Simulation summary

| formula | case | theory | remark | result |
|---|---|---|---|---|
| clean Ru(0001) | C atom (bonded to H, 2 C and Ni; one of 4 alike) of intact adsorbed NiCp2, surface coverage 0.99 nm⁻² | PBEsol ΔSCF on r²SCAN+rVV10 geometries | its lab check passed, but had no case like this; partly dissociated, with a bond stretched by over 18% | binding energy of the C 1s photoemission line (zero at the Fermi level, calibrated using one measured line) 284.30 eV |
| OH-covered β-Ga2O3(010) (terminal hydroxyl density 5.8 nm⁻², bridging hydroxyl density 5.8 nm⁻²) | C atom (in C2H6GaO; bonded to 3 H and Ga) of the adsorbed product of the step O-GaMe2* + N2O → O-GaMe(OMe)* + N2 (earlier: GaMe3 binds at O-H and loses Me as CH4), surface coverage 0.73 nm⁻² | PBEsol ΔSCF on r²SCAN+rVV10 geometries | its lab check passed, but had no case like this; the product may have lower forms | binding energy E_b of the carbon 1s level with respect to the vacuum level of the surface without adsorbates (calibrated to one measured line) 289.68 eV |
| clean Cu(111) | C atom (bonded to 4 C) of intact adsorbed dicobalt hexacarbonyl tert-butylacetylene, surface coverage 0.67 nm⁻² | PBEsol ΔSCF on r²SCAN+rVV10 geometries | its lab check passed, but had no case like this; partly dissociated, with a bond stretched by over 18% | binding energy of the C 1s photoemission line (zero at the Fermi level, calibrated using one measured line) 284.74 eV |
| chlorinated (0001) surface of α-Al2O3 carrying 5.1 terminal (singly bonded) Cl and 5.1 bridging OH per nm² | C atom (in C4H12NSi; bonded to 2 H, N and C; one of 2 alike) of the adsorbed product of the step O-H* + SiH2(NEt2)2 → O-SiH2(NEt2)* + HNEt2, surface coverage 0.73 nm⁻² | r²SCAN ΔSCF on r²SCAN+rVV10 geometries | its lab check passed, but had no case like this; the product may have lower forms | binding energy E_b of the carbon 1s level with respect to the vacuum level of the surface without adsorbates (calibrated to one measured line) 291.77 eV |
| clean Al(111) | C atom (in CO; bonded to O, and to Al of the surface; one of 2 alike) of the adsorbed product of the step W(CO)5* → W(CO)4* + CO* (earlier: W(CO)6 dissociates at its bond to CO), surface coverage 0.91 nm⁻² | r²SCAN ΔSCF on r²SCAN+rVV10 geometries | its lab check passed, but had no case like this; the product may have lower forms | binding energy of the C 1s photoemission line (zero at the Fermi level, calibrated using one measured line) 285.79 eV |
| clean Mo(110) | C atom (bonded to 3 H and C; C-C 1.51 Å; one of 3 alike) of intact adsorbed Hf(OEt)4, surface coverage 0.65 nm⁻² | r²SCAN ΔSCF on r²SCAN+rVV10 geometries | its lab check passed, but had no case like this; a charge-transfer final state, so the main line may lie higher | binding energy of the C 1s photoemission line (zero at the Fermi level, calibrated using one measured line) 285.37 eV |
| bare Ir(111) | C atom (bonded to 2 H, N and C; one of 4 alike) of intact adsorbed SiH2(NEt2)2, coverage 0.63 per nm² | r²SCAN ΔSCF on r²SCAN+rVV10 geometries | its lab check passed, but had no case like this; at best metastable, as a reacted form is lower | binding energy of the C 1s photoemission line (zero at the Fermi level, calibrated using one measured line) 284.91 eV |
| hydroxylated anatase TiO2(001), with 4.7 terminal OH per nm² | C atom (bonded to 2 H, O and C) of intact adsorbed EtOH, coverage 0.78 per nm² | r²SCAN ΔSCF on r²SCAN+rVV10 geometries | the real surface's full reconstruction is left out | binding energy E_b of the carbon 1s level with respect to the vacuum level of the surface without adsorbates (calibrated to one measured line) 292.30 eV |